We ran vdW-DF2 on Ti7HfSi8 (space group Pmmm) and found that its formation energy from the elements is -0.24 eV atom⁻¹.